Simulation summary

When Ag3Sn2Ge3P6 [I-43m] (temperature: 300, bands: hse06, doping: 18) is calculated with Boltzmann transport at a constant relaxation time (r2SCAN's bands fitted to HSE06's, with spin-orbit coupling), the Seebeck coefficient with 10¹⁸ holes per cm³ at 300 K from the bands alone is 624 μV/K, the conductivity mass with 10¹⁸ holes per cm³ at 300 K is 0.62 mₑ, the complexity factor with 10¹⁸ holes per cm³ at 300 K is 9.4, the peak power factor with holes at 300 K for 10 fs is 23.9 μW/(cm K²), the peak power factor with holes at 300 K for 10 fs along the best axis is 23.9 μW/(cm K²) and the ratio of the best axis's peak power factor with holes at 300 K to the worst axis's at that doping is 1.0.